Calculated properties

Compound	Symmetry	lab value	Method	Formation energy from the elements [eV/atom]
Zn2SiO4-V	Imma	Zn2SiO4 (willemite, R-3): formation enthalpy -1645 kJ/mol (298 K)	SevenNet-0 (machine-learned potential)	-1.97